Task: estimate the HSE06 result for Zn_Al–Si_Al in alpha-Al2O3.
Answer: metastable (−/2−) level relative to the valence band maximum 6.63 eV and metastable (−/2−) level's depth below the conduction band minimum 1.48 eV

Task: estimate the r2SCAN result for the (001) surface plane of Ru5Al4Ge in P4/mmm, #123 (a half layer of Ge termination above Ru).
Answer: mean of the two principal surface stresses (tension positive) 0.9 N/m